First-principles data

Calculations on Ir4Pd2InGa5 (I4/mmm) with HSE06 yield an energy of formation of -0.6 eV per atom.
With HSE06, we obtain for CuNiRhTa (I$\bar{4}$m2) an energy of formation of -0.4 eV per atom.
Calculations on NV$_2$W (C2/m) with mBEEF (remark: doubtful: it includes the strain energy of another functional's geometry) yield an energy of formation of -0.6 eV per atom.
With r2SCAN, we obtain for MoSb$_4$V (Cm) an energy of formation of 0.0 eV per atom.
With PBEsol, we obtain for Mg$_5$Se$_3$Te$_3$Zn (R3) an energy of formation of -0.9 eV per atom.
With r2SCAN, we obtain for AuLa$_2$Si$_2$Zn (P$\bar{6}$m2) an energy of formation of -0.8 eV per atom.
Calculations on LiIn2NbO6 (R3) with LDA (remark: doubtful: it includes the strain energy of another functional's geometry) yield an energy of formation of -2.4 eV per atom.
With PBEsol, we obtain for AuNi$_2$W (P4/mmm) an energy of formation of 0.0 eV per atom.
With WC, we obtain for Cu$_2$Sn (Fm$\bar{3}$m) an energy of formation of 0.4 eV per atom.
With SevenNet-l3i5 (machine-learned potential), we obtain for Ga$_4$GeO$_4$ (I$\bar{4}$) an energy of formation of -1.2 eV per atom.
Calculations on AlNbPtRu (I$\bar{4}$m2) with PBEsol yield an energy of formation of -0.6 eV per atom.
With PBEsol, we obtain for AuPtRhSc (Pmmm) an energy of formation of -0.8 eV per atom.
Calculations on MgRhCuGa (F-43m) with PBEsol yield an energy of formation of -0.4 eV per atom.
With HSE06, we obtain for Mn2Co3Tl (Cmmm) (remark: doubtful: it relaxed to a cell whose proportions differ from the given one's by over 8%) an energy of formation of 0.0 eV per atom.
With MS2, we obtain for NiSn$_2$ (Fm$\bar{3}$m) (remark: doubtful: it includes the strain energy of another functional's geometry) an energy of formation of -0.3 eV per atom.
Calculations on MnCuPtAu (Pmmm) with OFR2 (remark: doubtful: it includes the strain energy of another functional's geometry) yield an energy of formation of -0.2 eV per atom.
With optB86b-vdW, we obtain for Cd$_4$MgTe$_5$ (I$\bar{4}$m2) an energy of formation of -0.5 eV per atom.
With PET-MAD-S 1.6 (machine-learned potential), we obtain for Zr3Cu4Si2 (P-62m) an energy of formation of -0.6 eV per atom.
Calculations on RbNaOsO4 (I-4) with HSE06 yield an energy of formation of -1.3 eV per atom.
Calculations on Al$_3$Pt$_2$Y (P6/mmm) with r2SCAN yield an energy of formation of -1.1 eV per atom.
Calculations on Al$_2$Cu$_2$Pd$_2$TiZr (P$\bar{4}$m2) with HSE06 (remark: doubtful: it includes the strain energy of another functional's geometry) yield an energy of formation of -0.7 eV per atom.
With HSE06, we obtain for Cu2ZnI4 (I-42m) an energy of formation of -0.6 eV per atom.
Calculations on LaAg2Ga2 (I4/mmm) with PET-MAD-S 1.6 (machine-learned potential) yield an energy of formation of -0.5 eV per atom.
With HSE06, we obtain for AgPt7Ge2 (Cm) an energy of formation of -0.3 eV per atom.
Calculations on Ge$_4$PbSi$_3$ (R3m) with rSCAN (remark: doubtful: it includes the strain energy of another functional's geometry) yield an energy of formation of 0.2 eV per atom.
With PET-MAD-S 1.6 (machine-learned potential), we obtain for CsRbMg2As2 (P4mm) an energy of formation of -0.8 eV per atom.
Calculations on AgCaGa$_2$Si (Imm2) with rSCAN (remark: doubtful: it includes the strain energy of another functional's geometry) yield an energy of formation of -0.3 eV per atom.
Calculations on Fe$_2$Mn$_3$ (P4/mmm) with r2SCAN (remark: doubtful: it relaxed to a cell whose proportions differ from the given one's by over 8%) yield an energy of formation of 0.1 eV per atom.
Calculations on As$_3$CsHg$_2$Mg$_2$ (Pmmm) with PBEsol yield an energy of formation of -0.4 eV per atom.
Calculations on Al$_7$MgY$_2$ (P$\bar{4}$m2) with LDA yield an energy of formation of -0.3 eV per atom.
Calculations on CrRuTa$_2$ (P4/mmm) with BEEF-vdW yield an energy of formation of -0.3 eV per atom.
With BLYP, we obtain for Ag$_4$AuRh (Pmmm) (remark: doubtful: it includes the strain energy of another functional's geometry) an energy of formation of 0.2 eV per atom.